Simulation summary

gas-phase dissociation iPr⁻ → CMe2 + H⁻, parent molecule: isopropyl radical; ωB97M-V//ωB97X-D3(BJ) (remark: not checked against measurements; a ground state's spin is unsure; more diffuse functions might bind the anion more; the ion is at best metastable); dissociation energy at 0 K: 3.25 eV
tetragonal-phase (P4mm) BaTiO3(001) with SrO-terminated SrRuO3(001) top and bottom contacts shorted together, 17 cation planes thick, ending in TiO2, at -3% biaxial strain, cubic perovskite SrRuO3 strained to fit the film, abrupt single-domain model, at the interface that the polarization points away from; r2SCAN+rVV10 (remark: not checked against measurements); areal density of contacts between titanium in the film and strontium in the electrode: 27.0 per nm²; shortest Ti(film)–Sr(electrode) distance: 3.36 Å; mean contact distance d(Ti_film–Sr_electrode): 3.36 Å; areal density of contacts between barium in the film and strontium in the electrode: 6.8 per nm²; shortest Ba(film)–Sr(electrode) distance: 4.02 Å; mean contact distance d(Ba_film–Sr_electrode): 4.02 Å
aqueous cleavage of the Zn-O bond of Zn(OH)(H2O)2-OZn(OH)(H2O)2 (a cluster model of an oxide of In, Ga, Zn or Sn, such as IGZO or ITO) by HO2⁻ (keeping its O-O bond), explicit solvation by 3 further H2O, 1 mol dm⁻³ etchant, mechanism in which the metal first coordinates the new ligand; PBE0-D3(BJ)/SMD//B3LYP-D4 (remark: this method missed its lab check; the change with temperature is unreliable; the metal has fewer neighbors than in many solids, so may react far more easily than its film; the metal may hold too few waters; ωB97M-V's barriers on metals are below measured ones; forms with a further bridge, which can be much lower, were left out); log10 of the per-bond transition state theory rate in s⁻¹ at 80 °C in 1 M etchant: 9.0
α-cristobalite SiO2(101) with 4.9 single silanols per nm², band of the bend of OH bonded to Hf and Si (mixed with the bend of OH bonded to Si; motion of the slab's own bonds; 2 modes per cell) at the reacting site before the step Hf-O-H* + SiH3(NiPr2) → Hf-O-SiH3* + HNiPr2 (earlier: HfCl4 binds at O-H and loses Cl as HCl, then H2O replaces the grafted group's Cl with OH, releasing HCl (three times)), 1.6 nm² cell; rev-vdW-DF2 (remark: not checked against measurements); surface-normal component of the infrared intensity per cell: 15 km/mol